First-principles data

crystal & symmetry & system & theory & calculated smallest direct gap [eV] & observed \\
\hline
ZnBi$_2$SnO$_6$ (zinc bismuth tin oxide) & R3, rhombohedral & - & evGW@r²SCAN & 4.850 & - \\
Ra$_3$SrO$_4$ (radium strontium oxide) & Cmmm, orthorhombic & - & HSE06 & 3.083 & - \\
rutile SnO2 & P42/mnm & -1.2% biaxial strain in the (100) plane & r2SCAN & 1.915 & unstrained SnO2 (P42/mnm): band gap = 3.6 eV (bulk) \\
ScGa2AlN4 & P3m1 & -3% biaxial strain in the (0001) plane & SCAN & 2.970 & - \\